Computed values

## monoclinic HfO2 (P21/c), vacancy of Hf next to a vacancy of O
HSE results
metastable (-/2-) defect level above the top of the valence band: 1.46 eV
metastable (-/2-) defect level below the bottom of the conduction band: 4.22 eV

## baddeleyite (ZrO2), V_Zr-Ge_Zr associate
PBE0 results
remark: Ge_Zr–v_Zr(-4) may not be converged
metastable (4-/5-) defect level above the top of the valence band: 4.75 eV